{"compound": "SnRu2Y2", "space_group": "#71", "method": "r2SCAN", "EFG V_zz (Y) [×10²¹ V/m²]": -6.11, "Y-site field-gradient asymmetry parameter": 0.38, "EFG V_zz (Ru) [×10²¹ V/m²]": 1.35, "Ru-site field-gradient asymmetry parameter": 0.63, "Ru quadrupolar coupling constant C_Q (absolute value) [MHz]": 15.0, "frequency of the uppermost Ru NQR line [MHz]": 4.23}